Computed values

Compound	System	Method	Remark	Result
amorphous oxide of Ga and Zn in the atomic ratio 5:1	Ga atom (bonded to 4 O at 1.82 to 1.95 Å), defect-free, melt-quenched sample 3	HSE06 on r2SCAN geometries	such values missed their lab check; a learned potential made the glass	⁷¹Ga QCC (C_Q) 24.8 MHz
a-In–Ga–Zn–O with cation ratio In:Ga:Zn = 1:4:1	Ga atom (bonded to 4 O; 3.23 Å from the defect) at an O vacancy (charge +2; the missing O was bonded to 1 In and 2 Ga; nearest metals Ga at 2.6 Å, In at 2.6 Å, Ga at 2.8 Å, Ga at 3.0 Å and Ga at 3.2 Å)	HSE06 on r2SCAN geometries	such values missed their lab check; a learned potential made the glass	⁷¹Ga QCC (C_Q) -11.6 MHz
a-In–Ga–Zn–O with cation ratio In:Ga:Zn = 1:2:1	Ga atom (bonded to 4 O; 3.58 Å from the defect) at an O vacancy (charge 0; the missing O was bonded to 1 In, 1 Ga and 1 Zn; nearest metals In at 1.3 Å, Ga at 1.7 Å, Zn at 3.2 Å, In at 3.4 Å and Zn at 3.5 Å)	LAK on r2SCAN geometries	such values missed their lab check; a learned potential made the glass; includes a lasting rearrangement of the glass	⁷¹Ga QCC (C_Q) 22.5 MHz
amorphous oxide of In and Ga in the atomic ratio 1:2	Ga atom (bonded to 4 O; 2.82 Å from the defect) at interstitial H (charge -1; as H on metal; nearest metals Ga at 1.6 Å, In at 2.5 Å, Ga at 2.7 Å, Ga at 2.8 Å and In at 3.5 Å)	LAK on r2SCAN geometries	such values missed their lab check; a learned potential made the glass; usually not the lowest form at this charge; includes a lasting rearrangement of the glass	⁷¹Ga QCC (C_Q) -14.6 MHz
Ga$_{2}$O$_{3}$ in the amorphous state	Ga atom (bonded to 4 O and 1 H; to 4 O without the defect; 1.78 Å from the defect) at interstitial H (charge -1; as H on metal; nearest metals Ga at 1.6 Å, Ga at 1.8 Å, Ga at 2.8 Å, Ga at 2.9 Å and Ga at 3.0 Å)	LAK on r2SCAN geometries	such values missed their lab check; a learned potential made the glass; usually not the lowest form at this charge	⁷¹Ga QCC (C_Q) -20.6 MHz
amorphous Ga-Zn oxide (Ga:Zn = 2:1)	Ga atom (bonded to 4 O; 3.90 Å from the defect) at an O vacancy holding two H (charge +2; as one H on metal and a hydroxyl; the missing O was bonded to 2 Ga and 2 Zn; nearest metals Ga at 1.9 Å, Zn at 1.9 Å, Ga at 2.4 Å, Zn at 2.5 Å and Zn at 3.3 Å)	HSE06 on r2SCAN geometries	such values missed their lab check; a learned potential made the glass	⁷¹Ga QCC (C_Q) 24.8 MHz
amorphous oxide of In and Ga in the atomic ratio 1:5	Ga atom (bonded to 6 O; to 5 O without the defect; 3.58 Å from the defect) at interstitial H (charge -1; as a hydroxyl; nearest metals Ga at 2.3 Å, Ga at 2.5 Å, Ga at 2.6 Å, Ga at 2.7 Å and Ga at 2.7 Å)	LAK on r2SCAN geometries	such values missed their lab check; a learned potential made the glass; metals trap two of the electrons, and in HSE06 such forms are almost never as stable as charge +1; includes a lasting rearrangement of the glass	⁷¹Ga QCC (C_Q) -10.0 MHz
amorphous oxide of Ga and Zn in the atomic ratio 1:1	Ga atom (bonded to 4 O; 3.78 Å from the defect) at an O vacancy with one H 2.2 Å away (charge -1; as H on metal; the missing O was bonded to 2 Ga and 2 Zn; the metals nearest to the vacant site are Ga at 1.4 Å, Ga at 1.6 Å, Zn at 2.1 Å, Zn at 2.6 Å and Zn at 2.7 Å)	LAK on r2SCAN geometries	such values missed their lab check; a learned potential made the glass; metals trap two of the electrons	⁷¹Ga QCC (C_Q) 13.7 MHz
amorphous oxide of In and Ga in the atomic ratio 1:1	Ga atom (bonded to 5 O; 3.83 Å from the defect) at interstitial H (charge +1; as a hydroxyl; nearest metals Ga at 2.4 Å, Ga at 2.5 Å, Ga at 2.5 Å, Ga at 2.6 Å and In at 3.2 Å)	DFT-r2SCAN	such values missed their lab check; a learned potential made the glass	⁷¹Ga QCC (C_Q) 16.7 MHz; quadrupolar asymmetry 0.28
a-In–Ga–Zn–O with cation ratio In:Ga:Zn = 2:3:1	Ga atom (bonded to 4 O at 1.84 to 1.96 Å), defect-free, melt-quenched sample 3	HSE06 on r2SCAN geometries	such values missed their lab check; a learned potential made the glass	⁷¹Ga QCC (C_Q) -24.7 MHz
amorphous In-Ga-Zn oxide (In:Ga:Zn = 1:3:2)	Ga atom (bonded to 4 O; to 5 O without the defect; 3.21 Å from the defect) at an O vacancy (charge +2; the missing O was bonded to 2 In, 1 Ga and 1 Zn; nearest metals Zn at 2.2 Å, In at 2.3 Å, In at 2.3 Å, Ga at 2.9 Å and Ga at 3.2 Å)	HSE06 on r2SCAN geometries	such values missed their lab check; a learned potential made the glass	⁷¹Ga QCC (C_Q) 12.6 MHz
amorphous In-Ga-Zn oxide (In:Ga:Zn = 1:3:6)	Ga atom (bonded to 4 O; 3.29 Å from the defect) at an O vacancy holding two H (charge +2; as one H on metal and a hydroxyl; the missing O was bonded to 1 Ga and 3 Zn; nearest metals Ga at 1.6 Å, Zn at 2.1 Å, Zn at 2.1 Å, Zn at 2.6 Å and In at 3.4 Å)	HSE06 on r2SCAN geometries	such values missed their lab check; a learned potential made the glass; the sign means little, as η is near 1	⁷¹Ga QCC (C_Q) -13.5 MHz